- tetragonal Na2PdCl4 (sodium palladium chloride) (space group P4/mmm): r2SCAN+rVV10 mass per unit volume 3.03 g/cm³, E_hull (compound itself excluded from the hull) 33 meV/atom, atomization energy per atom 3.21 eV/atom
- cubic intermetallic SrYRh4 (space group F-43m): r2SCAN mass per unit volume 8.95 g/cm³, atomization energy per atom 5.13 eV/atom, DOS at E_F 0.687 per eV per atom
- hexagonal Cs6PtTe2 (cesium platinum telluride) (space group P-62m): r2SCAN+rVV10 mass per unit volume 4.99 g/cm³, E_hull (compound itself excluded from the hull) 12 meV/atom, atomization energy per atom 2.62 eV/atom
- tetragonal BaOs2As2 (barium osmium arsenide) (space group I4/mmm): LDA mass per unit volume 10.83 g/cm³, DOS at E_F 0.44 per eV per atom
- orthorhombic SrNiGe2 (strontium nickel germanide) (space group Cmcm): r2SCAN+rVV10 mass per unit volume 6.21 g/cm³, E_hull (compound itself excluded from the hull) -12 meV/atom, atomization energy per atom 4.31 eV/atom, DOS at E_F 0.50 per eV per atom
- rhombohedral TlPbO3 (thallium lead oxide) (space group R3c): r2SCAN mass per unit volume 10.05 g/cm³, atomization energy per atom 3.54 eV/atom, DOS at E_F 0.304 per eV per atom
- orthorhombic K2HI2O6Cl (space group Pca2_1): r2SCAN mass per unit volume 3.64 g/cm³, E_hull (compound itself excluded from the hull) -9 meV/atom, atomization energy per atom 3.08 eV/atom
- orthorhombic SrMgH4 (strontium magnesium hydride) (space group Cmc2_1): r2SCAN mass per unit volume 2.60 g/cm³, E_hull (compound itself excluded from the hull) -6 meV/atom, atomization energy per atom 2.63 eV/atom
- tetragonal intermetallic MgPd2Cd2 (space group I4/mmm): r2SCAN mass per unit volume 8.87 g/cm³, E_hull (compound itself excluded from the hull) 21 meV/atom, atomization energy per atom 2.88 eV/atom, DOS at E_F 0.36 per eV per atom
- AgBiS2 (space group R-3m): r2SCAN mass per unit volume 7.11 g/cm³, E_hull (compound itself excluded from the hull) 8 meV/atom, atomization energy per atom 3.08 eV/atom; vs experimental value: AgBiS2 (phase not stated): density = 7.02 g/cm³ (300 K, X-ray density)
- LaFe4P12 (space group Im-3): r2SCAN mass per unit volume 5.13 g/cm³, E_hull (compound itself excluded from the hull) -2 meV/atom, atomization energy per atom 4.28 eV/atom, DOS at E_F 0.41 per eV per atom; vs experimental value: density = 5.08 g/cm³ (X-ray density, X-ray diffraction)
- orthorhombic KPdTlP2 (potassium palladium thallium phosphide) (space group Cmcm): r2SCAN+rVV10 mass per unit volume 5.53 g/cm³, atomization energy per atom 3.33 eV/atom
- tetragonal Nd3Te4 (neodymium telluride) (space group I4/mmm): r2SCAN mass per unit volume 6.19 g/cm³, DOS at E_F 0.305 per eV per atom; vs experimental value: Nd3Te4 (cubic, I-43d): density = 7.41 g/cm³ (theoretical density)
- tetragonal Ca2BrF2 (space group P4/nmm): HSE06+D3 mass per unit volume 3.30 g/cm³
- trigonal Sc3C2Cl (space group P-3m1): rev-vdW-DF2 mass per unit volume 3.63 g/cm³, E_hull (compound itself excluded from the hull) -55 meV/atom
- tetragonal RaBaSb (radium barium antimonide) (space group I4/mmm): r2SCAN+rVV10 mass per unit volume 6.01 g/cm³, E_hull (compound itself excluded from the hull) 31 meV/atom, atomization energy per atom 3.27 eV/atom, DOS at E_F 0.42 per eV per atom
- orthorhombic HfCrB4 (hafnium chromium boride) (space group Cmmm): PBE mass per unit volume 8.50 g/cm³, E_hull (compound itself excluded from the hull) 35 meV/atom, atomization energy per atom 6.60 eV/atom, DOS at E_F 0.30 per eV per atom
- O3-ScNaO2: r2SCAN mass per unit volume 3.57 g/cm³, E_hull (compound itself excluded from the hull) -195 meV/atom, atomization energy per atom 5.81 eV/atom
- orthorhombic TlTe3 (thallium telluride) (space group Cmcm): r2SCAN+rVV10 mass per unit volume 6.84 g/cm³, E_hull (compound itself excluded from the hull) 80 meV/atom, atomization energy per atom 2.53 eV/atom, DOS at E_F 0.43 per eV per atom
- hexagonal ScInS2 (scandium indium sulfide) (space group P6_3/mmc): r2SCAN mass per unit volume 4.13 g/cm³, E_hull (compound itself excluded from the hull) 42 meV/atom, atomization energy per atom 4.59 eV/atom
- orthorhombic LaIn2I5 (lanthanum indium iodide) (space group Imm2): r2SCAN+rVV10 mass per unit volume 5.27 g/cm³, atomization energy per atom 3.21 eV/atom
- monoclinic ordered Hg0.5Cd0.5CrO4 (space group C2/m): r2SCAN+rVV10 mass per unit volume 5.28 g/cm³, E_hull (compound itself excluded from the hull) 5 meV/atom, atomization energy per atom 4.24 eV/atom
- Mg2Er Laves phase: r2SCAN mass per unit volume 4.73 g/cm³, DOS at E_F 0.86 per eV per atom
- Ba4Bi2O (space group I4/mmm): r2SCAN mass per unit volume 6.21 g/cm³, E_hull (compound itself excluded from the hull) 6 meV/atom, atomization energy per atom 3.92 eV/atom